crystal & space group & case & functional & remark & result \\
\hline
orthorhombic AgCNS & - & vanadium-for-Ag substitution, substituted fraction x = 1/8 & r²SCAN & - & net spin magnetic moment per cell 4.001 μ_B; largest on-site spin moment 2.738 μ_B \\
tetragonal ordered In$_{0.25}$Al$_{0.75}$P$_{0.5}$As$_{0.5}$ & P$\bar{4}$m2, No. 115 & Be-for-Al substitution (next to 2 As and 2 P), substituted fraction x = 1/12 & optB86b-vdW & doubtful & net spin magnetic moment per cell 0.278 μ_B; largest on-site spin moment 0.031 μ_B \\
Zn2PBr & I-42d & neutral H interstitial, 32-atom cell & r²SCAN+D3(BJ) & - & net spin magnetic moment per cell 1 μ_B; largest on-site spin moment 0.267 μ_B \\
orthorhombic AgNCO & Cmcm, No. 63 & Si-for-O substitution, substituted fraction x = 1/8 & r²SCAN+D3(BJ)-ATM & - & net spin magnetic moment per cell 2 μ_B; largest on-site spin moment 0.168 μ_B \\
RbCdInCl6 & P312 & neutral Cl interstitial, 27-atom cell & AM05 & - & net spin magnetic moment per cell 1 μ_B; largest on-site spin moment 0.571 μ_B \\
Ba4SSe3 & R-3m & neutral Ba vacancy (next to 3 S and 3 Se), 32-atom cell & AM05 & doubtful: the moment doesn't fit the electron count, so bands are partly filled on this k-mesh & net spin magnetic moment per cell 1.632 μ_B; largest on-site spin moment 0.156 μ_B \\
tetragonal Bi$_5$AuCa$_8$ & I$\bar{4}$, No. 82 & neutral missing Bi atom (site 1 of 2), supercell size: 28 atoms & optB86b-vdW & doubtful & net spin magnetic moment per cell 0.286 μ_B; largest on-site spin moment 0.013 μ_B \\
delafossite cuprous aluminate & R$\bar{3}$m, No. 166 & Fe-for-Cu substitution, with 25% iron & MN12-SX & - & net spin magnetic moment per cell 3 μ_B; largest on-site spin moment 2.921 μ_B \\
NiAs-type MgTe & P63/mmc & Si substituting for Te, 1 in 24 & r²SCAN+SOC & - & net spin magnetic moment per cell 1.98 μ_B; largest on-site spin moment 0.374 μ_B; largest magnitude of the atomic orbital moment μ$_L$ 0.004 μ_B \\
rhombohedral AlCdSbTe & R3m, No. 160 & Bi-for-Te substitution, substituted fraction x = 1/7 & r²SCAN & doubtful & net spin magnetic moment per cell 0.500 μ_B; largest on-site spin moment 0.106 μ_B \\
La4Ni3O8 & I4/mmm & As substituting for O (site 1 of 3), 1 in 16 & HSE & doubtful: the cells may differ in a second way, such as a distortion that only some of them made, so their differences needn't come from the stated change & net spin magnetic moment per cell 1.454 μ_B; largest on-site spin moment 1.104 μ_B \\
rhombohedral SnPb$_3$S$_3$Se & R3m, No. 160 & neutral antisite Pb on the Se sublattice, supercell size: 32 atoms & r²SCAN & doubtful: the moment doesn't fit the electron count, so bands are partly filled on this k-mesh & net spin magnetic moment per cell 1.778 μ_B; largest on-site spin moment 0.475 μ_B \\
Cs2TeOF4 & Cmcm & neutral Cs vacancy (5-fold site), 32-atom cell & GGA-PBEsol & - & net spin magnetic moment per cell 1 μ_B; largest on-site spin moment 0.080 μ_B \\
tetragonal AlSr$_2$BaO$_4$F & I4/mcm, No. 140 & Zn-for-Al substitution, substituted fraction x = 1/4 & GGA-PBEsol & - & net spin magnetic moment per cell 1 μ_B; largest on-site spin moment 0.175 μ_B \\
orthorhombic BiAuNa$_2$ & Cmcm, No. 63 & Sn-for-Bi substitution, substituted fraction x = 1/8 & vdW-DF2 & doubtful & net spin magnetic moment per cell 0.407 μ_B; largest on-site spin moment 0.069 μ_B \\
beta-silicon nitride & P6$_3$/m, No. 176 & Cd-for-Si substitution, substituted fraction x = 1/18 & HLE16 & - & net spin magnetic moment per cell 1.999 μ_B; largest on-site spin moment 0.587 μ_B \\
cubic IrBaCsH$_6$ & F$\bar{4}$3m, No. 216 & Pd-for-Ir substitution, substituted fraction x = 1/8 & r²SCAN & - & net spin magnetic moment per cell 1 μ_B; largest on-site spin moment 0.196 μ_B \\
trigonal germanium & P$\bar{3}$m1, No. 164 & Mo on a lattice site, substituted fraction x = 1/36 & GGA-PBEsol & - & net spin magnetic moment per cell 2 μ_B; largest on-site spin moment 1.289 μ_B \\
trigonal ordered Mg$_{0.25}$Cd$_{0.25}$Zn$_{0.5}$Te & P3m1, No. 156 & Bi-for-Te substitution (next to 4 Zn), substituted fraction x = 1/16 & BEEF-vdW & doubtful: the moment doesn't fit the electron count, so bands are partly filled on this k-mesh & net spin magnetic moment per cell 0.556 μ_B; largest on-site spin moment 0.138 μ_B \\
chalcopyrite-type CuPN$_2$ & - & vanadium-for-Cu substitution, substituted fraction x = 1/8 & r²SCAN & - & net spin magnetic moment per cell 4 μ_B; largest on-site spin moment 2.542 μ_B \\
monoclinic ZnCdMgSe$_3$ & Cm, No. 8 & neutral missing Zn atom, supercell size: 36 atoms & AM05 & doubtful: the moment doesn't fit the electron count, so bands are partly filled on this k-mesh & net spin magnetic moment per cell 1.645 μ_B; largest on-site spin moment 0.177 μ_B \\
jimboite (Mn$_3$B$_2$O$_6$) & - & S-for-O substitution (site 1 of 2), substituted fraction x = 1/24 & MVS & not the ground state & net spin magnetic moment per cell 59.99 μ_B; largest on-site spin moment 4.609 μ_B \\
tetragonal SnFe$_2$Ba$_3$O$_9$ & P4/mmm, No. 123 & neutral missing Ba atom (site 2 of 2), supercell size: 30 atoms & r²SCAN & doubtful & net spin magnetic moment per cell 15.88 μ_B \\
trigonal ZnCd$_3$Mg$_2$S$_6$ & P3m1, No. 156 & Ag-for-Cd substitution (site 1 of 3), substituted fraction x = 1/12 & r²SCAN & doubtful: the moment doesn't fit the electron count, so bands are partly filled on this k-mesh & net spin magnetic moment per cell 0.780 μ_B; largest on-site spin moment 0.168 μ_B \\